Simulation summary

Crystal & Symmetry & Case & Method & Remark & Result \\
\hline
4H-SiC & - & nitrogen–hydrogen complex (N(C)–H(i)), 4H polytype, charge +1, spin 1/2, on the quasi-cubic site of C, about Cs symmetry, nucleus: C with 4 Si at 1.87 to 1.90 Å, 2.32 Å from the atom with the most spin, mean of 2 alike & HSE06 & this charge is never the stable one & isotropic ¹³C hyperfine coupling a 17.1 MHz; axial ¹³C hyperfine coupling b (A∥ = a + 2b) 4.76 MHz; net spin on the atom (in its Voronoi cell) 0.042 electrons; net s spin on the atom (in its PAW sphere) 0.003 electrons; net p spin on the atom (in its PAW sphere) 0.022 electrons \\
C & Fd-3m, No. 227 & fluorine on a lattice site, charge 0, spin 3/2, about C3v symmetry, nucleus: C with 4 C at 1.54 to 1.55 Å, 2.52 Å from the atom with the most spin, mean of 3 alike & r2SCAN on HSE06 geometries & a state with opposed spins is lower; not HSE06's ground state; in a test radical the isotropic part was over 25% off the all-electron value & isotropic ¹³C hyperfine coupling a 8.49 MHz; axial ¹³C hyperfine coupling b (A∥ = a + 2b) -0.48 MHz \\